Calculations on the gallium iron nitride GaFe3N4 (P-43m, No. 215) with hybrid DFT (HSE06) (remark: doubtful: it includes the strain energy of another functional's geometry) yield a ΔE_mix vs. F-43m GaN and F-43m FeN of 185.4 meV atom⁻¹.